According to LAK on r2SCAN geometries, an In atom (bonded to 5 O; 2.98 Å from the defect) at interstitial H (charge +1; as a hydroxyl; nearest metals Zn at 2.5 Å, In at 2.6 Å, Zn at 2.6 Å, In at 2.8 Å and In at 3.0 Å) in low-density a-InGaZnO₄ (ρ = 4.75 g/cm³) (remark: such values missed their lab check, which had only other elements; a learned potential made the glass) has a ¹¹⁵In NMR quadrupolar coupling parameter C_Q of -113 MHz.